Calculated properties

formula; symmetry; system; theory; specific surface energy [J m-2]
BaY2Si2O7F2; P-1; (010) surface, ending in F over O; r2SCAN; 0.7